DFT results

Crystal; Symmetry; Case; Functional; Result
CuAu-ordered GaAlN2; P-4m2, No. 115; Ga vacancy defect, in the growth that favours it most; r²SCAN with HSE06 band edges; ΔH_f (E_F = E_VBM + E_g/2) 7.35 eV
ZnInGaO4; R3m, No. 160; interstitial H atom, in the growth that favours it most; r²SCAN with HSE06 band edges; ΔH_f (E_F = E_VBM + E_g/2) -0.03 eV
SrSn3S4; Pm; N on S's site, site 1b at 0.82 0.5 0.46; r²SCAN+rVV10 with HSE06 band edges; "charge-state transition level (0/−1) referenced to the VBM 0.01 eV; charge-state transition level (0/−1) under the CBM 1.08 eV"
BiO(IO3); Pca2_1, No. 29; Cl-on-O substitution, site 4a at 0.15 0.7 0.23, in equilibrium with the phases into which the crystal would decompose; r²SCAN+rVV10 with HSE06 band edges; "formation energy at the VBM for charge state +1 0.54 eV; formation energy at the VBM for charge state 0 3.17 eV; formation energy at the VBM for charge state -1 5.56 eV"